First-principles data

According to DFT-r2SCAN, Y2FeZnC (P4/mmm) has an absolute value of the nuclear quadrupole coupling constant of zinc of 2.18 MHz, a highest-frequency Zn NQR line of 0.653 MHz, a carbon electric field gradient (Vzz) of -2.20 ×10²¹ V/m² and an asymmetry parameter of the electric field gradient at C of 0.00.
According to r2SCAN shifted to the HSE06 gap, Li2BaCaP2 (P-3m1) has a n∞ of 2.72, an optical dielectric constant of 7.40, an optical constant n at 589 nm of 3.21, a Δn (long-wavelength limit) of 0.202, a Δn(589 nm) of 0.390 and a lowest photon energy with direct absorption coefficient α_dir ≥ 1 μm⁻¹ of 1.76 eV.
At the DFT-r2SCAN level, cubic nickel platinum nitride (Ni3PtN) (Pm-3m, cubic) shows a relative change in magnetic moment per unit volumetric strain, (dM/M)/(dV/V) of 1.94 and a bulk modulus (K) of 240 GPa.
At the DFT-r2SCAN level, tau-Nb2Co21B6 shows an atomic volume of 9.8 A^3/atom.
According to r2SCAN+rVV10, tetragonal NiSnPoO (P4/nmm, tetragonal) has an E_form of -0.56 eV/atom.
According to DFT-r2SCAN, monoclinic Li2SbSe3 (C2/m, monoclinic) has a L* value of 57, a CIE 1976 a* coordinate of 7, a CIELAB b* of -9 and a metric chroma C*ab of 12.
According to r2SCAN+U, triclinic indium plutonium tin bromide (InPuSn2Br8) (P-1, triclinic) has a 5s orbital population per In atom (occupied states) of 1.9, a mean energy of the filled indium 5s states measured from the valence band edge of -2.32 eV, a 5p orbital population per In atom (occupied states) of 0.8, a 6d orbital population per Pu atom (occupied states) of 1.8, a 5f orbital population per Pu atom (occupied states) of 5.3 and a mean energy of the filled plutonium 5f states measured from the valence band edge of -1.20 eV.
According to DFT-r2SCAN, Y2Ni4Ge3Sb (P-4m2) has an Y-4d N(EF) per eV per Y atom of 0.57, a Ni-3d N(EF) per eV per Ni atom of 0.53, a Ge-4s N(EF) per eV per Ge atom of 0.050, a Ge-4p N(EF) per eV per Ge atom of 0.32, a Sb-5s N(EF) per eV per Sb atom of 0.065 and a Sb-5p N(EF) per eV per Sb atom of 0.20.
According to DFT-r2SCAN, monoclinic lithium thulium scandium selenide (Li3Tm2ScSe6) (C2/m, monoclinic) has an atomic volume of 21.8 A^3/atom.
At the DFT-r2SCAN level, tetragonal intermetallic YNb2Ir2 (I4/mmm, tetragonal) shows an average Bader volume of Y of 16.4 Å^3, an average Bader volume of Nb of 15.3 Å^3 and an average Bader volume of Ir of 27.7 Å^3.
At the r2SCAN+U level, rhombohedral cesium cobalt ruthenium oxide (CsCoRu2O8) (R-3, rhombohedral) shows a net magnetization of 0.00 μB per atom.
According to r2SCAN+rVV10, Sc2OI3 (C2/m) has an oxygen electric field gradient (Vzz) of 0.31 ×10²¹ V/m², an asymmetry parameter of the electric field gradient at O of 0.74, an absolute value of the nuclear quadrupole coupling constant of oxygen of 0.191 MHz and a highest-frequency O NQR line of 0.053 MHz.